Simulation summary

Task: estimate the r2SCAN meta-GGA result for hexagonal AuC2Hf4In (P-6m2).
Answer: electrons per atom (filled shells, Hf 5d) 2.9, band centre from the Fermi level (filled shells, Hf 5d) -2.89 eV, electrons per atom (filled shells, Au 5d) 9.5, band centre from the Fermi level (filled shells, Au 5d) -4.86 eV, electrons per atom (filled shells, In 5s) 1.1 and band centre from the Fermi level (filled shells, In 5s) -5.48 eV

Q: What does r2SCAN meta-GGA give for Zr2AgGa (Fm-3m)?
A: The electrons per atom (filled shells, Zr 4d) is 3.1, the band centre from the Fermi level (filled shells, Zr 4d) is -1.77 eV, the electrons per atom (filled shells, Ag 4d) is 9.7, the band centre from the Fermi level (filled shells, Ag 4d) is -5.42 eV, the electrons per atom (filled shells, Ga 4s) is 1.2 and the band centre from the Fermi level (filled shells, Ga 4s) is -6.63 eV.

Task: estimate the r2SCAN meta-GGA result for ZnB4O7 (Cmcm).
Answer: electrons per atom (filled shells, Zn 3d) 10, band centre from the valence band top (filled shells, Zn 3d) -4.14 eV, electrons per atom (filled shells, B 2p) 1.1, band centre from the valence band top (filled shells, B 2p) -6.28 eV, electrons per atom (filled shells, O 2p) 5.0 and band centre from the valence band top (filled shells, O 2p) -4.00 eV

Task: estimate the r2SCAN meta-GGA result for monoclinic GaO4PdZn (C2/m).
Answer: electrons per atom (filled shells, Ga 4p) 0.7, band centre from the Fermi level (filled shells, Ga 4p) -5.95 eV, electrons per atom (filled shells, O 2p) 5.0 and band centre from the Fermi level (filled shells, O 2p) -4.81 eV

Q: What does r2SCAN meta-GGA give for monoclinic C2KN3 (P2_1/c)?
A: The electrons per atom (filled shells, K 3p) is 6.0, the band centre from the valence band top (filled shells, K 3p) is -11.92 eV, the electrons per atom (filled shells, C 2p) is 2.0, the band centre from the valence band top (filled shells, C 2p) is -5.15 eV, the electrons per atom (filled shells, N 2p) is 3.8 and the band centre from the valence band top (filled shells, N 2p) is -3.02 eV.

Q: What does r2SCAN+U give for 9R-BaMnO3?
A: The electrons per atom (filled shells, Ba 5p) is 5.9, the band centre from the valence band top (filled shells, Ba 5p) is -10.37 eV, the electrons per atom (filled shells, Mn 3d) is 4.8, the band centre from the valence band top (filled shells, Mn 3d) is -3.67 eV, the electrons per atom (filled shells, O 2p) is 5.1 and the band centre from the valence band top (filled shells, O 2p) is -2.18 eV.

Task: estimate the r2SCAN meta-GGA result for monoclinic Bi2F8Sr (C2/m).
Answer: electrons per atom (filled shells, Bi 6s) 1.9, band centre from the valence band top (filled shells, Bi 6s) -7.11 eV, electrons per atom (filled shells, Bi 6p) 0.9, band centre from the valence band top (filled shells, Bi 6p) -4.19 eV, electrons per atom (filled shells, F 2p) 5.7 and band centre from the valence band top (filled shells, F 2p) -2.77 eV

Q: What does r2SCAN+U give for triclinic Cr3O24P6Ti4 (P-1)?
A: The electrons per atom (filled shells, O 2p) is 5.0 and the band centre from the valence band top (filled shells, O 2p) is -5.39 eV.

Task: estimate the r2SCAN meta-GGA result for tetragonal BGe2LaRu2 (P4/mmm).
Answer: electrons per atom (filled shells, La 5d) 2.2, band centre from the Fermi level (filled shells, La 5d) -3.22 eV, electrons per atom (filled shells, La 4f) 0.2, band centre from the Fermi level (filled shells, La 4f) -2.24 eV, electrons per atom (filled shells, Ru 4d) 7.3 and band centre from the Fermi level (filled shells, Ru 4d) -3.28 eV

Task: estimate the r2SCAN meta-GGA result for trigonal Ir2MgSi2Zn3 (P3m1).
Answer: electrons per atom (filled shells, Ir 5d) 8.4, band centre from the Fermi level (filled shells, Ir 5d) -3.54 eV, electrons per atom (filled shells, Zn 3d) 10, band centre from the Fermi level (filled shells, Zn 3d) -7.52 eV, electrons per atom (filled shells, Si 3p) 3.3 and band centre from the Fermi level (filled shells, Si 3p) -4.25 eV

Task: estimate the r2SCAN+rVV10 result for Ba6PS4 (Cmcm).
Answer: electrons per atom (filled shells, Ba 5p) 6.0, band centre from the Fermi level (filled shells, Ba 5p) -14.24 eV, electrons per atom (filled shells, P 3p) 4.9, band centre from the Fermi level (filled shells, P 3p) -1.83 eV, electrons per atom (filled shells, S 3p) 5.5 and band centre from the Fermi level (filled shells, S 3p) -3.57 eV

Task: estimate the r2SCAN+rVV10 result for orthorhombic BiLa4NSn (Cmcm).
Answer: electrons per atom (filled shells, N 2p) 3.8 and band centre from the Fermi level (filled shells, N 2p) -3.31 eV

Q: What does r2SCAN+rVV10 give for triclinic C7H7NO6Sr (P-1)?
A: The electrons per atom (filled shells, C 2p) is 2.5, the band centre from the valence band top (filled shells, C 2p) is -4.80 eV, the electrons per atom (filled shells, O 2p) is 4.9, the band centre from the valence band top (filled shells, O 2p) is -2.85 eV, the electrons per atom (filled shells, N 2p) is 3.7 and the band centre from the valence band top (filled shells, N 2p) is -3.26 eV.

Q: What does r2SCAN+U give for orthorhombic CoO3Si (Pbca)?
A: The electrons per atom (filled shells, Co 3d) is 7.2, the band centre from the valence band top (filled shells, Co 3d) is -2.51 eV, the electrons per atom (filled shells, Si 3p) is 0.9, the band centre from the valence band top (filled shells, Si 3p) is -5.67 eV, the electrons per atom (filled shells, O 2p) is 5.2 and the band centre from the valence band top (filled shells, O 2p) is -3.95 eV.

Q: What does r2SCAN meta-GGA give for YNi2Ga2 (I4/mmm)?
A: The electrons per atom (filled shells, Ga 4p) is 2.4 and the band centre from the Fermi level (filled shells, Ga 4p) is -3.38 eV.

Q: What does r2SCAN meta-GGA give for orthorhombic BaN4NiZr2 (Cmcm)?
A: The electrons per atom (filled shells, N 2p) is 4.3 and the band centre from the Fermi level (filled shells, N 2p) is -3.49 eV.

Q: What does r2SCAN meta-GGA give for monoclinic Pd4Y3Zn2 (C2/m)?
A: The electrons per atom (filled shells, Y 4d) is 2.0, the band centre from the Fermi level (filled shells, Y 4d) is -2.47 eV, the electrons per atom (filled shells, Pd 4d) is 9.4, the band centre from the Fermi level (filled shells, Pd 4d) is -3.30 eV, the electrons per atom (filled shells, Zn 3d) is 10 and the band centre from the Fermi level (filled shells, Zn 3d) is -7.36 eV.

Q: What does r2SCAN meta-GGA give for tetragonal AuLa6Zn (I4/mmm)?
A: The electrons per atom (filled shells, Zn 3d) is 9.9 and the band centre from the Fermi level (filled shells, Zn 3d) is -7.22 eV.

Q: What does r2SCAN meta-GGA give for trigonal F6KRbTc (P-31c)?
A: The electrons per atom (filled shells, Rb 4p) is 6.0, the band centre from the valence band top (filled shells, Rb 4p) is -9.10 eV, the electrons per atom (filled shells, K 3p) is 6.0, the band centre from the valence band top (filled shells, K 3p) is -12.13 eV, the electrons per atom (filled shells, Tc 4d) is 4.5 and the band centre from the valence band top (filled shells, Tc 4d) is -3.26 eV.

Task: estimate the r2SCAN meta-GGA result for triclinic K2O21Pb4Si8 (P-1).
Answer: electrons per atom (filled shells, Si 3p) 0.9, band centre from the valence band top (filled shells, Si 3p) -5.13 eV, electrons per atom (filled shells, O 2p) 5.1 and band centre from the valence band top (filled shells, O 2p) -3.23 eV

Task: estimate the r2SCAN meta-GGA result for monoclinic F8KZr2 (C2/m).
Answer: electrons per atom (filled shells, K 3p) 6.0, band centre from the Fermi level (filled shells, K 3p) -15.03 eV, electrons per atom (filled shells, Zr 4d) 1.7, band centre from the Fermi level (filled shells, Zr 4d) -7.07 eV, electrons per atom (filled shells, F 2p) 5.6 and band centre from the Fermi level (filled shells, F 2p) -7.98 eV

Task: estimate the r2SCAN meta-GGA result for hexagonal Au3Eu7 (P6_3mc).
Answer: electrons per atom (filled shells, Eu 5d) 1.5, band centre from the Fermi level (filled shells, Eu 5d) -1.77 eV, electrons per atom (filled shells, Eu 4f) 6.9, band centre from the Fermi level (filled shells, Eu 4f) -0.56 eV, electrons per atom (filled shells, Au 5d) 9.6 and band centre from the Fermi level (filled shells, Au 5d) -4.95 eV

Task: estimate the r2SCAN+U result for monoclinic FeMg2O6Sb (P2_1/m).
Answer: electrons per atom (filled shells, O 2p) 5.2 and band centre from the valence band top (filled shells, O 2p) -2.73 eV

Q: What does r2SCAN+rVV10 give for Ra2TeSe (R-3m)?
A: The electrons per atom (filled shells, Te 5s) is 1.9, the band centre from the valence band top (filled shells, Te 5s) is -9.07 eV, the electrons per atom (filled shells, Te 5p) is 5.4, the band centre from the valence band top (filled shells, Te 5p) is -0.68 eV, the electrons per atom (filled shells, Se 4p) is 5.5 and the band centre from the valence band top (filled shells, Se 4p) is -1.05 eV.